Simulation summary

Calculations on NbTi3O8 [C2/m] (+2.4% uniaxial strain along [100], other dimensions held) with revPBE (remark: doubtful) yield a density of states within about 0.4 eV of the Fermi level of 0.363 states/eV per atom. With revPBE, we obtain for NbW4MoC6 [P-6m2] (-3% biaxial strain in the (0001) plane, other dimensions held) a density of states within about 0.4 eV of the Fermi level of 0.243 states/eV per atom. With PBEsol, we obtain for Ni<sub>7</sub>Al<sub>2</sub>Pb<sub>2</sub> [P-6m2] (on the lattice of Ni7Al2Ge2) a density of states within about 0.4 eV of the Fermi level of 0.496 states/eV per atom. Calculations on TiMo<sub>3</sub>S<sub>8</sub> [P-6m2] (-1% biaxial strain in the (0001) plane) with r²SCAN+rVV10 (remark: doubtful: the average over energy may be far from the value at the Fermi level itself, and can even change the other way) yield a density of states within about 0.4 eV of the Fermi level of 0.112 states/eV per atom. With vdW-DF-C09, we obtain for RuV<sub>2</sub>NbO<sub>8</sub> [C2/m] a density of states within about 0.4 eV of the Fermi level of 0.444 states/eV per atom, a spin polarisation near the Fermi level of 22.22 % and a largest spin moment on one atom of 0.358 μB. With WC, we obtain for ZnTe (zinc telluride) [Cmcm] a density of states within about 0.4 eV of the Fermi level of 0.290 states/eV per atom. With PW91, we obtain for NiTi [I4/mmm] a density of states within about 0.4 eV of the Fermi level of 1.155 states/eV per atom, a spin polarisation near the Fermi level of -2.13 % and a largest spin moment on one atom of 0.427 μB. With vdW-DF-cx, we obtain for HfV4S5Se5 [P3m1] (at 4 GPa) a density of states within about 0.4 eV of the Fermi level of 0.624 states/eV per atom, a spin polarisation near the Fermi level of 5.35 % and a largest spin moment on one atom of 0.496 μB. Calculations on TaFeGe [P-62m] (spins ferromagnetic) with PBEsol yield a density of states within about 0.4 eV of the Fermi level of 0.786 states/eV per atom and a largest spin moment on one atom of 0.000 μB. Calculations on CaMnCo<sub>10</sub> [P6/mmm] with rev-vdW-DF2 yield a density of states within about 0.4 eV of the Fermi level of 1.334 states/eV per atom, a spin polarisation near the Fermi level of -68.21 % and a largest spin moment on one atom of 3.767 μB. With r²SCAN, we obtain for ZrCo<sub>6</sub>Ge<sub>6</sub> [P6/mmm] (+1.5% biaxial strain in the (0001) plane) a density of states within about 0.4 eV of the Fermi level of 0.633 states/eV per atom. Calculations on WMoB4 [P-6m2] with PBE yield a density of states within about 0.4 eV of the Fermi level of 0.287 states/eV per atom.